{"compound": "AlGa4P2N3", "space_group": "Cm, #8", "method": "SevenNet-0 (machine-learned potential)", "isotropic shear modulus μ (Hill approximation) [GPa]": 33.45, "isotropic Young's modulus in the Voigt–Reuss–Hill (VRH) scheme [GPa]": 87.36, "maximum zone-centre vibrational frequency of the computational cell [cm-1]": 506.3, "E_mix (ref. Ga4AlP5 and Ga4AlN5, both Imm2) [meV/atom]": 323.4}
{"compound": "Al6GaAs7", "space_group": "Cm, #8", "system": "Zn incorporated on the Al sublattice (site 5 of 6), sublattice concentration 1/18", "method": "PBE", "a-axis length [Å]": 7.026, "b lattice parameter [Å]": 4.056, "length of lattice vector c [Å]": 23.26, "mean dopant–neighbour distance over the 4 closest atoms [Å]": 2.480, "volumetric strain based on volume per atom [%]": -0.049}
{"compound": "Ge5Si3C4", "space_group": "Pm", "method": "PBE", "a-axis length [Å]": 6.093, "b lattice parameter [Å]": 3.472, "length of lattice vector c [Å]": 8.549}
{"compound": "BiYTe3", "space_group": "R3m, #160", "method": "SevenNet-0+D3(BJ) (machine-learned potential)", "cell volume per atom [Å³/atom]": 33}
{"compound": "Zn2ScInAl2O8", "space_group": "C2/m", "method": "MACE-MPA-0+D3(BJ) (machine-learned potential)", "speed of sound (shear waves, polycrystal) [km/s]": 3.883, "elastic Debye temperature θD [K]": 579.9}
{"compound": "ReW2TaSe8", "space_group": "Pmm2, #25", "method": "PBE+D3(BJ)", "DOS near EF (about ±0.4 eV) [states/eV per atom]": 0.368, "spin polarization around the Fermi energy [%]": 2.88, "maximum site-projected spin moment [μB]": 0.142}
{"compound": "ordered Hf0.6Zr0.4N", "space_group": "R-3m, #166", "system": "neutral Zr vacancy, supercell of 30 atoms", "method": "optB88-vdW", "DOS near EF (about ±0.4 eV) [states/eV per atom]": 0.263}
{"compound": "BiSbSe3", "space_group": "R3m, #160", "system": "2D form, N = 2 layers", "method": "r2SCAN", "calculated band gap Eg [eV]": 0.6}
{"compound": "AlNiZr", "space_group": "P-62m, #189", "method": "SevenNet-0 (machine-learned potential)", "cell volume per atom [Å³/atom]": 16}
{"compound": "TaYBe2Si2", "space_group": "P-3m1, #164", "system": "La incorporated on the Y sublattice, sublattice concentration 1/4", "method": "PBEsol", "a-axis length [Å]": 3.720, "length of lattice vector c [Å]": 7.434, "mean dopant–neighbour distance over the 12 closest atoms [Å]": 3.008, "volumetric strain based on volume per atom [%]": 2.349}
{"compound": "CrTi3CN3(010) surface", "space_group": "Cm, #8", "system": "film 7.5 angstroms in thickness", "method": "PBEsol", "calculated band gap Eg [eV]": 0.0}
{"compound": "PtNi", "system": "(110)-oriented film, ~12 Å thick ({100} of the parent cubic lattice), outermost Pt replaced by Cu", "method": "PBE", "electron work function [eV]": 4.7}